crystal; space group; method; result
Al3RhY10; No. 194; r²SCAN; "n(Y 4d) per atom summed over filled states 2.0; normalized first moment of the occupied Y 4d projected density of states about EF -1.34 eV; n(Rh 4d) per atom summed over filled states 8.4; normalized first moment of the occupied Rh 4d projected density of states about EF -2.95 eV; n(Al 3p) per atom summed over filled states 2.4; normalized first moment of the occupied Al 3p projected density of states about EF -1.85 eV"
AcCs4O4; No. 12; r²SCAN+rVV10; "n(O 2p) per atom summed over filled states 5.0; VBM-referenced center of mass of the occupied O 2p partial DOS -1.07 eV"
WUB4; No. 55; r²SCAN; "n(U 6d) per atom summed over filled states 2.7; normalized first moment of the occupied U 6d projected density of states about EF -4.38 eV; n(U 5f) per atom summed over filled states 2.8; normalized first moment of the occupied U 5f projected density of states about EF -1.14 eV; n(W 5d) per atom summed over filled states 4.7; normalized first moment of the occupied W 5d projected density of states about EF -3.58 eV"
In5La6Ca; No. 71; r²SCAN; "n(In 5p) per atom summed over filled states 2.1; normalized first moment of the occupied In 5p projected density of states about EF -1.41 eV"